compound & symmetry & theory & net moment [μB/atom] \\
\hline
MnGa$_2$F$_6$ & C2/c & r2SCAN+U & 0.00 \\